gallium(II) sulfide (space group R-3m, #166), 2D form, 2L / PBE+D3(BJ) / electron affinity (EA): 3.96 eV
LiBiCl4 (space group C2/m, #12), 2D form, 2L / DFT-LDA / electron affinity (EA): 4.80 eV
zinc-blende cadmium selenide (space group F-43m, #216), (110) face, film thickness 11.0 Å / HSE06@PBE / electron affinity (EA): 4.26 eV [expt.: CdSe (wurtzite, P63mc): electron affinity = 4.95 eV (300 K)]
CuPN2 (space group I-42d, #122), (110) face, film thickness 9.3 Å / DFT-LDA / electron affinity (EA): 4.32 eV
In4AlSb5 (space group Cm, #8), (010) face, film thickness 9.1 Å / vdW-DF-C09 / electron affinity (EA): 3.71 eV
BAl2P2As (space group Imm2, #44), (100) face, film thickness 5.5 Å / r2SCAN meta-GGA / electron affinity (EA): 5.14 eV
zirconium nitride bromide, P at the N position in a sheet, sublattice concentration 1/8 / WC (remark: doubtful) / electron affinity (EA): 4.84 eV
phenacite-type germanium(IV) nitride, (0001) face, film thickness 7.7 Å / revPBE / electron affinity (EA): 4.91 eV